{"formula": "monoclinic hafnium oxide", "sg": "P2_1/c, no. 14", "case": "C substituting for O next to Mg substituting for Hf, charge state -2, at the O site coordinated by 3 Hf at 2.04–2.14 Å", "xc": "r²SCAN", "remark": "such values missed their lab check", "initial-state chemical shift of the oxygen 1s binding energy for one atom 2.1 Å from the centre of the defect, referenced to the perfect lattice [eV]": -0.58, "initial-state chemical shift of the oxygen 1s binding energy for one atom 2.2 Å from the centre of the defect, referenced to the perfect lattice [eV]": -0.76, "initial-state chemical shift of the oxygen 1s binding energy for one atom 2.5 Å from the centre of the defect, referenced to the perfect lattice [eV]": -0.70, "initial-state chemical shift of the oxygen 1s binding energy for one atom 2.7 Å from the centre of the defect, referenced to the perfect lattice [eV]": -0.86, "initial-state chemical shift of the oxygen 1s binding energy for one atom 2.9 Å from the centre of the defect, referenced to the perfect lattice [eV]": -0.55, "initial-state chemical shift of the oxygen 1s binding energy for one atom 3.0 Å from the centre of the defect, referenced to the perfect lattice [eV]": 1.20}